Simulation summary

(101) surface of α-cristobalite SiO2 with 4.9 Q³ silanols per nm², reaction Si-O-H* + SiH3(NiPr2) → Si-O-SiH3* + HNiPr2 (next cycle's ligand exchange; following O-H* + SiCl4 → O-SiCl3* + HCl and then O-SiCl3* + H2O → O-SiCl2(OH)* + HCl and then O-SiCl2(OH)* + H2O → O-SiCl(OH)2* + HCl and then O-SiCl(OH)2* + H2O → O-Si(OH)3* + HCl; the grafted Si is bonded to one O of the surface), 1.63 nm² cell by HSE06-D3(BJ)//r2SCAN+rVV10 (remark: r2SCAN+rVV10 missed its lab check on barriers; a higher saddle may lie on the way; a lower path may exist; the saddle covers only part of the step) → energy barrier relative to the adsorbed reactants 0.42 eV, relative energy of the TS (separated reactants = 0) -0.47 eV, overall energy barrier including desorption (largest rise from any state to a subsequent one) 0.42 eV